{"formula": "thermal atomic layer deposition of Ru on Ru(0001) from RuCl₄ and NH₃, with RuCl₄ dosed first", "case": "doses: 10 Pa for 2 s then 100 Pa for 10 s, with 5 s purges", "xc": "a mean-field microkinetic model on optB88-vdW//rev-vdW-DF2 (worse than guessing on published processes)", "remark": "this model missed its lab check; no growth of Ru; that may be false, as this functional puts deposition too far uphill", "net growth per cycle (GPC) of Ru at 100 °C [atoms/nm²]": 0.00, "net growth per cycle (GPC) of Ru at 200 °C [atoms/nm²]": 0.091}
{"formula": "CF₃C(O)CC(CF₃)O* → CC(CF₃)O* + CF₃CO* on Rh(111)", "xc": "optB88-vdW//rev-vdW-DF2", "remark": "the same calculation in rev-vdW-DF2 missed its lab check", "barrier height from the adsorbed reactant to the transition state [eV]": 0.74}
{"formula": "amorphous Al2O3 with 7.2 OH per nm²", "case": "dicarbonyl(methylcyclopentadienyl)(nitrosyl)molybdenum adsorbed on a full inhibitor layer of bis(dimethylamino)dimethylsilane (bound by SiMe2(NMe2)2 + H* → SiC4H12N* + C2H7N; 1.8 per nm²), less one molecule per cell,, 1.11 nm² cell", "xc": "r²SCAN+rVV10", "remark": "one patch of a glass that a learned potential made; the slab has a lower form", "shortest O–Al distance between the molecule and the surface (O in the molecule, Al in the surface) [Å]": 2.09, "Mo height of the precursor above the pristine layer's top heavy atom [Å]": 0.0, "net Bader charge of the adsorbed molecule [e]": -0.03}
{"formula": "SiOCN (amorphous, 11 at% H, model formula Si₄₀O₄₀N₁₈C₁₀H₁₄)", "case": "reaction Si-O + H2 → Si-H + H-O of one molecule with one Si-O bond, at one 1.62 Å bond picked as typical, with the attacked Si bonded to 3 O and 1 N, and the leaving O to 2 Si at an angle of 120° to the bond, before the molecule comes", "xc": "r²SCAN+rVV10", "remark": "the glass is a bond-switching model", "Bader charge on Si at the site of attack [e]": 3.21, "Bader charge of the leaving oxygen [e]": -1.64}
{"formula": "OSG network (SiCOH) of composition Si₃₀C₁₀O₅₅H₃₀ with a third as many CH3 groups as silicon atoms", "case": "reaction Si-O + H2O → Si-OH + H-O of one molecule with one Si-O bond, for a single site chosen for its low-energy product, bond length 1.63 Å, the Si under attack bound to 3 O and 1 C and the departing O to 2 Si at 151° to that bond", "xc": "rev-vdW-DF2 on r²SCAN+rVV10 geometries", "remark": "the same calculation in r2SCAN+rVV10 missed its lab check on reaction energies; the glass is a bond-switching model", "E(product) − E(empty glass) − E(free molecule) [eV]": -0.74}
{"formula": "aqueous Ge(OH)₃-SiH₃ + F⁻ reaction (Ge–Si cleavage, SiGe cluster model)", "case": "3 additional explicit water molecules, 1 M etchant, associative mechanism", "xc": "DLPNO-CCSD(T)/CBS//B3LYP-D4 plus ωB97M-V/SMD solvation", "remark": "this method missed its lab check; ωB97M-V's barriers for Ge and SiGe are far above those from measured etch rates", "Δ‡G at 25 °C (greatest increase from the reactants or any preceding local minimum) [kJ/mol]": 152.6, "log₁₀(k_TST/s⁻¹) per bond (25 °C, [etchant] = 1 M)": -13.9}
{"formula": "reaction Mo((CH3)3CN)* → Mo* + (CH3)3CN* on Mo(110) precovered with 10.7 O per nm²", "case": "periodic surface cell of 1.12 square nanometres", "xc": "harmonic transition-state theory on rev-vdW-DF2", "remark": "this method missed its lab check on clean surfaces' barriers; the layer rearranges into a higher form than its reference, and a lower one may exist; the layer has a lower arrangement that the search missed; no saddle, and the path may rise further", "log10 of the forward rate coefficient in s⁻¹ at 200 °C": 8.9, "log10 of the forward rate coefficient in s⁻¹ at 300 °C": 9.4, "log10 of the forward rate coefficient in s⁻¹ at 400 °C": 9.8}
{"formula": "Si₄₂C₁₀O₆₄ model of amorphous silicon oxycarbide containing 9 at.% carbon and no hydrogen", "case": "one HF molecule, bottleneck of one cell, ring = 10 Si + 1 C + 9 O, d(bottleneck center–nearest atom) = 2.41 Å in the unperturbed host, guest–host d_min = 1.63 Å for H···O", "xc": "transition-state theory on r²SCAN+rVV10", "remark": "not checked against measurements; the glass is a bond-switching model; may hold only below about 10^3 Pa; for the intact gas, which may also react with the glass; one of the path's saddles is unconfirmed, so the barrier may be too low; uncertain by an order of magnitude or more; a real film may be far more permeable", "log_10 of the 25 °C dilute-gas permeability through that cell, expressed in mol s⁻¹ m⁻¹ Pa⁻¹": -12.4}